PbPa2Se6 (space group P-31m)
functional: r²SCAN+rVV10 shifted to the HSE06 gap
static refractive index n(0): 2.94
ε_inf: 8.64
refractive index at a wavelength of 589 nm: 3.73
long-wavelength birefringence: 0.155
birefringence at 589 nm: 0.144
direct absorption onset at α = 1 μm⁻¹: 1.56 eV

orthorhombic Ca₃Br₅Cl (space group Cmmm)
functional: r²SCAN+rVV10 shifted to the HSE06 gap
static refractive index n(0): 1.73
ε_inf: 3.00
refractive index at a wavelength of 589 nm: 1.76
long-wavelength birefringence: 0.030
birefringence at 589 nm: 0.032
Abbe coefficient: 37

BaSrAgSb (space group F-43m)
functional: r²SCAN+rVV10 shifted to the HSE06 gap
static refractive index n(0): 4.90
ε_inf: 24.0
refractive index at a wavelength of 589 nm: 2.50
direct absorption onset at α = 1 μm⁻¹: 0.87 eV
calculated absorption threshold measured from the band-gap energy: 0.49 eV
direct absorption onset at α = 10 μm⁻¹: 0.90 eV

Na2YInO4 (space group P2/m)
functional: r²SCAN shifted to the HSE06 gap
static refractive index n(0): 1.84
ε_inf: 3.37
refractive index at a wavelength of 589 nm: 1.87
long-wavelength birefringence: 0.085
birefringence at 589 nm: 0.091
Abbe coefficient: 33

tetragonal Ba₂CdS₂I₂ (space group I4/mmm)
functional: r²SCAN+rVV10 shifted to the HSE06 gap
static refractive index n(0): 2.20
ε_inf: 4.83
refractive index at a wavelength of 589 nm: 2.30
long-wavelength birefringence: 0.043
birefringence at 589 nm: 0.070
direct absorption onset at α = 1 μm⁻¹: 2.82 eV

C24H42Br2N2S2Si2 (space group P-1)
functional: r²SCAN+rVV10 shifted to the HSE06 gap
static refractive index n(0): 1.76
ε_inf: 3.09
refractive index at a wavelength of 589 nm: 1.81
long-wavelength birefringence: 0.239
birefringence at 589 nm: 0.325
Abbe coefficient: 15

trigonal CsSrVBr₆ (space group P312)
functional: r²SCAN+U+rVV10 shifted to the HSE06 gap
static refractive index n(0): 1.72
ε_inf: 2.95
refractive index at a wavelength of 589 nm: 1.76
long-wavelength birefringence: 0.015
birefringence at 589 nm: 0.018
Abbe coefficient: 19

monoclinic C₁₅H₁₆O₃S (space group Pc)
functional: r²SCAN+rVV10 shifted to the HSE06 gap
static refractive index n(0): 1.79
ε_inf: 3.22
refractive index at a wavelength of 589 nm: 1.84
long-wavelength birefringence: 0.318
birefringence at 589 nm: 0.366
Abbe coefficient: 22

LiAc2MoO6 (space group P21/c)
functional: r²SCAN+U shifted to the HSE06 gap
static refractive index n(0): 2.25
ε_inf: 5.08
refractive index at a wavelength of 589 nm: 2.05
long-wavelength birefringence: 0.046
birefringence at 589 nm: 0.275
direct absorption onset at α = 1 μm⁻¹: 1.75 eV

triclinic SrCo(CO₃)₂ (space group P1̄)
functional: r²SCAN+U shifted to the HSE06 gap
static refractive index n(0): 1.69
ε_inf: 2.85
refractive index at a wavelength of 589 nm: 1.71
long-wavelength birefringence: 0.183
birefringence at 589 nm: 0.194
Abbe coefficient: 55

cubic TiRuIrAl (space group F4̄3m)
functional: r²SCAN shifted to the HSE06 gap
static refractive index n(0): 5.03
ε_inf: 25.3
refractive index at a wavelength of 589 nm: 5.78
direct absorption onset at α = 1 μm⁻¹: 1.01 eV
calculated absorption threshold measured from the band-gap energy: 0.07 eV
direct absorption onset at α = 10 μm⁻¹: 1.43 eV

rhombohedral AgIrTe₂ (space group R3̄m)
functional: r²SCAN shifted to the HSE06 gap + spin-orbit coupling
static refractive index n(0): 3.43
ε_inf: 11.7
refractive index at a wavelength of 589 nm: 3.95
long-wavelength birefringence: 0.052
birefringence at 589 nm: 0.429
direct absorption onset at α = 1 μm⁻¹: 1.47 eV

trigonal DyFe₃(BO₃)₄ (space group P3₁21)
functional: r²SCAN+U shifted to the HSE06 gap
static refractive index n(0): 1.93
ε_inf: 3.71
refractive index at a wavelength of 589 nm: 1.98
long-wavelength birefringence: 0.079
birefringence at 589 nm: 0.087
Abbe coefficient: 22

monoclinic VSbO₂Br (space group P2₁/m)
functional: r²SCAN+U shifted to the HSE06 gap
static refractive index n(0): 2.14
ε_inf: 4.57
refractive index at a wavelength of 589 nm: 2.22
long-wavelength birefringence: 0.116
birefringence at 589 nm: 0.126
Abbe coefficient: 18

monoclinic Ga₃AsSe₃ (space group Cm)
functional: r²SCAN+rVV10 shifted to the HSE06 gap
static refractive index n(0): 2.78
ε_inf: 7.72
refractive index at a wavelength of 589 nm: 3.09
long-wavelength birefringence: 0.042
birefringence at 589 nm: 0.071
direct absorption onset at α = 1 μm⁻¹: 2.00 eV

HgAuO2 (space group P-1)
functional: r²SCAN shifted to the HSE06 gap
static refractive index n(0): 2.69
ε_inf: 7.24
refractive index at a wavelength of 589 nm: 3.13
long-wavelength birefringence: 0.355
birefringence at 589 nm: 0.704
direct absorption onset at α = 1 μm⁻¹: 1.98 eV